r2SCAN+rVV10 predicts that Fe3NiP4 [Cm] (remark: doubtful) has a density of states within about 0.2 eV of the Fermi level of 0.339 states/eV per atom, a spin polarisation near the Fermi level of 0.85 % and a largest spin moment on one atom of 1.470 μB.
DFT (PBE) predicts that Ca$_{3}$Ag$_{3}$P$_{2}$As [P$\bar{6}$] has a lowest optical phonon at the zone centre (negative if imaginary) of 68.27 cm⁻¹.
DFT (PBE) gives NiCu$_{3}$ [I4/mmm] a lattice constant a of 3.625 Å, a lattice constant c of 7.090 Å, a density of 8.887 g/cm³ and a mean distance to the nearest neighbour of 2.535 Å.
DFT (PBEsol) gives In2GaP3 [I-4m2] an elastic Debye temperature of 328.0 K.
DFT (r2SCAN) gives Heusler VFe$_{2}$Sn (remark: not the ground state; doubtful) a net moment of 0.8 μB per atom.
DFT (PBEsol) predicts that KCuCrN$_{2}$ [P$\bar{4}$m2] has a net moment of 0.4 μB per atom.
DFT (PBEsol) gives RbHSO$_{4}$ [P2$_{1}$/c] a density of 2.958 g/cm³, a mean distance to the nearest neighbour of 1.539 Å, a lattice constant a of 7.811 Å, a lattice constant b of 5.699 Å, a lattice constant c of 10.66 Å and a β of the conventional cell of 120.2 °. When it is measured, the density is 2.892 g/cm³ (289 K).
r2SCANh gives GeSi$_{2}$O$_{6}$ [C222] a theoretical band gap of 5.9 eV.
CHGNet 0.3.0 (machine-learned potential) gives NaO$_{4}$I [I4$_{1}$/a] (uniaxial ε_[110] = +2.4%, ε$_{⊥}$ = 0) a lowest optical phonon at the zone centre (negative if imaginary) of 75.26 cm⁻¹.
hybrid DFT (HSE06) predicts that CdVO$_{3}$ [P4mm] (lattice fixed to that of PbVO$_{3}$) has a largest spin moment on one atom of 0.702 μB.
PET-OMat-S (machine-learned potential) predicts that Pb$_{6}$OTe$_{5}$ [C2/m] (under biaxial strain of +2.4% in the (001) plane, other dimensions fixed) has an energy relative to the unstrained cell of 5.233 meV/atom and a mean in-plane stress, positive in tension of 0.958 GPa.
DFT (LDA) predicts that ordered Si$_{0.5}$Ge$_{0.5}$ [Imm2] (-0.5% (001) biaxial strain) has an energy relative to the unstrained cell of 0.534 meV/atom and a mean in-plane stress, positive in tension of -0.798 GPa.
SCAN gives Zr$_{3}$SiO$_{8}$ [Amm2] (lattice fixed to that of Zr$_{3}$TiO$_{8}$) (remark: doubtful) a mean electron mass of 1.29 electron masses.
DFT (PBEsol) gives ordered Ge$_{0.25}$Si$_{0.75}$O$_{2}$ [P3] (-1.6% strain applied along the [0001] axis) a volume of 16 Å³ per atom.
GLLB-SC gives Ga$_{2}$AlSb$_{3}$ [I$\bar{4}$m2] a theoretical smallest direct gap of 0.859 eV.
DFT (PBEsol) predicts that Pb$_{2}$TiSnO$_{6}$ [P4/mmm] (P = 5 GPa) has a lattice constant a of 3.974 Å, a lattice constant c of 7.899 Å, a density of 9.013 g/cm³, a mean distance to the nearest neighbour of 2.114 Å, a shortest distance from Ti to its first shell of neighbours of 1.902 Å and a longest distance from Ti to its first shell of neighbours of 1.987 Å.